DFT results

Formula	Space group	System	Functional	Remark	Result
F adatom overlayer on Ir(111)	-	lateral cell area: 1.03 nm²	rev-vdW-DF2	-	work function at a coverage of 1.0 per nm² 6.08 eV; mean Bader partial charge summed over each adsorbate, at 1.0 adsorbates per square nanometer -0.57 e; work function at a coverage of 3.9 per nm² 6.85 eV; mean Bader partial charge summed over each adsorbate, at 3.9 adsorbates per square nanometer -0.51 e; work function at a coverage of 5.8 per nm² 7.30 eV; mean Bader partial charge summed over each adsorbate, at 5.8 adsorbates per square nanometer -0.50 e
amorphous SiO2 with 4.1 OH per nm²	-	etch step (*O)SiF3 + H2O(g) + H2O(g) → *OH + H2O(g) + SiF3(OH)(g) (H2O breaking the last Si-O back bond, with a second H2O as the proton's relay; once the site has reacted with 2 HF), at the Si that starts bonded to F at 1.56, F at 1.57, F at 1.57 and O at 1.60 Å, whose 1.60 Å bond breaks, 1.45 nm² cell	r2SCAN+rVV10	one patch of a glass that a learned potential made; one site of one small amorphous model; the surface is metastable, as it has a lower form	position of the slab's highest filled level prior to reaction, with the vacuum level set to zero -8.19 eV; position of the slab's lowest empty level prior to reaction, with the vacuum level set to zero -1.76 eV; highest occupied energy level of the slab relative to vacuum after the reaction step and removal of any gaseous product -7.96 eV; lowest unoccupied eigenvalue of the reacted slab, referenced to the vacuum level, with no gas-phase products present -1.52 eV
Si vacancy on Si/W-terminated W5Si3-type W5Si3(101)	-	unreconstructed surface	PBEsol	the same calculation in r2SCAN missed its lab check on pure metals' adatoms; its lowest form is W vacancy plus W on Si's site; another, rearranged cut of this plane is lower; this ideal face wouldn't be stable in equilibrium	activation energy for migration along [-1-11] 1.86 eV; activation energy for diffusion along [-1-11] (formation + migration), stoichiometric crystal at 300 °C 3.77 eV; relative saddle energy (path ∥ [-1-11], unreconstructed defect taken as zero) 1.77 eV; migration barrier across [-1-11] 2.11 eV; E<sub>a</sub> of diffusion ⊥ [-1-11], formation energy included, stoichiometric crystal at 300 °C 4.02 eV; energy barrier for migration transverse to [-1-11] from the lowest metastable minimum on the path 2.02 eV
Mo	Im-3m, no. 229	step along the [01-1] direction, of the type produced by an offcut toward (111), on the (211)-oriented surface, no reconstruction, monolayer-high, from the (433) vicinal surface with 6.3 Å wide terraces	LDA on rescaled PBEsol geometries	the same calculation in r2SCAN+rVV10 missed its lab check; depends on the convention for the terraces' area, here their perpendicular projection	energy to form one repeat length of step edge 319 meV; step energy per unit length 72.4 meV/Å